Computed values

| Formula | System | Method | Remark | Activation barrier (from the adsorbed state) [eV] | Transition-state energy (relative to the separated reactants) [eV] | Reverse barrier [eV] | Overall barrier (largest rise from any state to a later one) [eV] |
|---|---|---|---|---|---|---|---|
| α-quartz SiO2(0001) surface with 9.7 geminal OH groups per nm² | etch step (*O)2SiF2 + ClF3(g) → (*O)SiF3 + *OClF2 (ClF3 breaking the Si-O back bond), in-plane cell area of 1.44 nm² | rev-vdW-DF2//r2SCAN+rVV10 | r2SCAN+rVV10 missed its lab check on barriers; a lower path may exist | 1.43 | 0.83 | 0.37 | 1.43 |